According to optB88-vdW, CN3Nb3Ti (R3m) (remark: doubtful: it includes the strain energy of another functional's geometry) has a formation energy of -1.25 eV/atom.
According to DFT-LDA, Al substituting for Zn (site 1 of 2) in Cd2Hg3Zn3S8 (P-4) (1 in 6) has a calculated widest gap near the Fermi level of 0.531 eV and a calculated gap between filled and empty levels of 0.000 eV.